* BiSb₃P₄S₄ (space group P1, No. 1): LAK (remark: doubtful: it includes the strain energy of another functional's geometry) energy of mixing ΔE_mix (reference states: SbPS and BiPS, both in space group P1) -7.860 meV per atom